[r²SCAN] amorphous InGaZnO4 of low density (5.24 g/cm³), Ga atom (bonded to 4 O; 3.81 Å from the defect) at interstitial H (charge +1; as a hydroxyl; nearest metals Ga at 2.4 Å, Ga at 2.5 Å, Ga at 2.5 Å, Ga at 2.6 Å and Zn at 2.8 Å) (remark: such values missed their lab check; a learned potential made the glass): C_Q (e²qQ/h) of ⁷¹Ga = 18.6 MHz, electric-field-gradient (EFG) asymmetry η = 0.83